ordered Cd$_{0.5}$Zn$_{0.5}$Se$_{0.5}$Te$_{0.5}$ in P3m1, no. 156 (uniaxially strained by +1.6% along [11-20], zero transverse strain) was studied in SevenNet-0 (machine-learned potential), where its min. optical phonon freq. at Γ (imag. as negative) equals 40.44 1/cm. Within GFN1-xTB (tight binding), hcp Ru in P6$_3$/mmc, no. 194 (-2.4% (11-20) biaxial strain) is found to have a min. optical phonon freq. at Γ (imag. as negative) of 172.4 1/cm. Within PBEsol+D3, ordered InP$_{0.5}$As$_{0.5}$ in P-4m2, no. 115 is found to have a min. optical phonon freq. at Γ (imag. as negative) of 52.25 1/cm. A sheet of GeBi$_2$Te$_4$ was studied in MACE-MPA-0 (machine-learned potential), where its min. optical phonon freq. at Γ (imag. as negative) equals 25.50 1/cm. Within GGA-PBEsol, cubic LaOF in F-43m, no. 216 is found to have a min. optical phonon freq. at Γ (imag. as negative) of 236.4 1/cm, a ⟨ε$_∞$⟩ of 3.819, a polarization-averaged long-wavelength refractive index of 1.954 and a refractive index difference n$_e$ − n$_o$ of 0.000. Within PET-OMat-S (machine-learned potential), Fe$_4$HgCaO$_8$ in R3m, no. 160 is found to have a min. optical phonon freq. at Γ (imag. as negative) of 78.31 1/cm. B2 AuMg (+1.5% (111) biaxial strain) was studied in PET-OMat-S (machine-learned potential), where its min. optical phonon freq. at Γ (imag. as negative) equals 170.5 1/cm. Within PET-OMat-S (machine-learned potential), Sc2ZnPb in P4/mmm (+4.5% uniaxial strain along [100], other dimensions held) is found to have a min. optical phonon freq. at Γ (imag. as negative) of 71.85 1/cm. A sheet of ordered W$_{0.5}$Mo$_{0.5}$S$_2$ (uniaxial strain ε$_{xx}$ = +3.2%, x ∥ shortest lattice vector) was studied in GGA-PBEsol, where its min. optical phonon freq. at Γ (imag. as negative) equals 143.3 1/cm. Within SevenNet-0 (machine-learned potential), WCrCN in R3m, no. 160 is found to have a min. optical phonon freq. at Γ (imag. as negative) of -175.5 1/cm. Within PET-OMat-S (machine-learned potential), Nb$_2$Ta$_2$CN$_3$ in P4/mmm, no. 123 is found to have a min. optical phonon freq. at Γ (imag. as negative) of -241.7 1/cm. Within rVV10, FeTiI$_6$ in R3, no. 146 is found to have a min. optical phonon freq. at Γ (imag. as negative) of -134.5 1/cm. InRbTe$_2$ in I4/mcm, no. 140 was studied in PET-MAD-S 1.6 (machine-learned potential), where its min. optical phonon freq. at Γ (imag. as negative) equals 45.98 1/cm. Within PET-OMat-S (machine-learned potential), MgGa2GeN4 in I-4 (+1.5% biaxial strain in the (001) plane) is found to have a min. optical phonon freq. at Γ (imag. as negative) of 198.2 1/cm. A sheet of CdI$_2$ (under an in-plane biaxial strain of +0.75%) was studied in PET-OMat-S (machine-learned potential), where its min. optical phonon freq. at Γ (imag. as negative) equals 45.34 1/cm. ordered TiTa$_{0.5}$Nb$_{0.5}$B$_4$ in Pmmm, no. 47 was studied in PET-OMat-S (machine-learned potential), where its min. optical phonon freq. at Γ (imag. as negative) equals 171.3 1/cm. As2Te3 in C2/m was studied in r2SCAN+rVV10, where its min. optical phonon freq. at Γ (imag. as negative) equals 38.63 1/cm. LaRuSi in P4/nmm was studied in SevenNet-0 (machine-learned potential), where its min. optical phonon freq. at Γ (imag. as negative) equals 60.61 1/cm. Within GGA-PBEsol, L21 AlMn$_2$V (remark: doubtful) is found to have a min. optical phonon freq. at Γ (imag. as negative) of 255.1 1/cm. Within MACE-MPA-0 (machine-learned potential), ordered MnGa$_{0.5}$Al$_{0.5}$Pb in P4mm, no. 99 is found to have a min. optical phonon freq. at Γ (imag. as negative) of 50.29 1/cm. Within PET-OMat-S+D3(BJ) (machine-learned potential), Al4SeS3 in P3m1 is found to have a min. optical phonon freq. at Γ (imag. as negative) of -33.43 1/cm. Within CHGNet 0.3.0 (machine-learned potential), Al3PAs2 in Imm2 (at 1.5 GPa) is found to have a min. optical phonon freq. at Γ (imag. as negative) of 57.71 1/cm. AlGa$_5$N$_6$ in R3, no. 146 was studied in GFN1-xTB (tight binding), where its min. optical phonon freq. at Γ (imag. as negative) equals 99.22 1/cm. SnGeSi$_4$ in P3m1, no. 156 (-0.75% uniaxial deformation along [1-100]) was studied in GFN1-xTB (tight binding), where its min. optical phonon freq. at Γ (imag. as negative) equals 41.75 1/cm.